Simulation summary

Formula	Space group	Theory	CIE L*	a* value	b* coordinate in CIELAB colour space	CIELAB chroma
TaNbAu2	Cmm2	r²SCAN	80	-1	2	2
Ca$_{5}$Ag$_{2}$Al	I4/mcm, tetragonal	r²SCAN	87	-1	1	1
Pd$_{9}$CuGa$_{2}$	P4/mmm, tetragonal	r²SCAN	84	-2	6	6
Sc$_{4}$SbPSe$_{2}$	P2/m, monoclinic	r²SCAN	64	0.00	0.00	0.00
Ni$_{2}$TeSe	Amm2, orthorhombic	r²SCAN	79	-2	11	11
BaRu$_{2}$Ga$_{2}$C	P4/mmm, tetragonal	r²SCAN	73	3	2	4
GdAg$_{2}$	I4/mmm, tetragonal	r²SCAN	78	-2	2	3
Pt$_{2}$Al$_{3}$	P$\bar{3}$m1, trigonal	r²SCAN	70	-3	-6	6
ScRu$_{2}$In	Fm$\bar{3}$m, cubic	r²SCAN	69	3	2	3
PtAuZn$_{4}$	C2/m, monoclinic	r²SCAN	90	-1	4	4
Sr$_{3}$Zn$_{2}$Bi$_{4}$	C2/m, monoclinic	r2SCAN+rVV10	73	-1	-1	2
CoGa2Al6	Immm	r²SCAN	80	-2	-8	8